Within PBE+U, LiFe2OF5 [Cm] is found to have an E(lowest non-altermagnetic order) − E(lowest altermagnetic order) of 30.2 meV per magnetic atom, a mean altermagnetic spin-splitting energy ⟨ΔE⟩ of 0.096 eV and a largest altermagnetic band splitting of 0.41 eV.

Ni9Ga7 [Immm] was studied in r2SCAN, where its B0 equals 181 GPa.

Within r2SCAN, MnCa2SbO6 [P-1] is found to have a formation enthalpy of -2.49 eV/atom.

Within r2SCAN, CoFe2 [P-3m1] is found to have a V/N of 11.4 Å³/atom.